Computed values

Crystal & Space group & Case & Functional & Result \\
\hline
Nb$_{2}$Ta$_{2}$C$_{3}$Si & R3m & - & GGA-PBE & atomic volume 12.8 Å³/atom \\
CoAl & P3m1 & - & GGA-PBEsol & total magnetic moment per atom 0.56 μ_B/atom \\
ordered Si$_{0.5}$Ge$_{0.5}$ & P2$_{1}$/m & +2.4% biaxial strain parallel to (001) & r²SCAN & wavenumber of the lowest-lying optical phonon at the Brillouin zone centre (negative if imaginary) 90.36 1/cm \\
ordered Sn$_{0.5}$Ge$_{0.5}$S$_{0.25}$Se$_{0.75}$ & Pm & uniaxially strained by +2.4% along [100] & rev-vdW-DF2 & a-axis lattice constant 4.472 Å; length of lattice vector b 3.976 Å; c 11.32 Å; ρ$_{calc}$ 5.375 g/cm^3; ⟨d$_{NN}$⟩ 2.604 Å; minimum first-shell coordination distance d$_{min}$ of Ge 2.445 Å \\